Calculated properties

With PET-OMAD-S+D3(BJ) (machine-learned potential), we obtain for Rb2Li4Br5Cl (space group No. 5) a polycrystalline shear wave velocity of 1.885 km/s and a Debye temperature (elastic) of 215.4 K.

With MACE-MPA-0 (machine-learned potential), we obtain for Y5Ga3Ge (space group No. 8) a polycrystalline shear wave velocity of 2.669 km/s and a Debye temperature (elastic) of 302.7 K.